Calculated properties

Q: What does HSE06@PBE give for Sr2AlBiO6 (Fm-3m)?
A: The calculated minimum direct energy gap is 1.937 eV.

Q: What does PBEsol+D3 give for a sheet of ZnO?
A: The conduction band minimum below the vacuum level is 3.5 eV.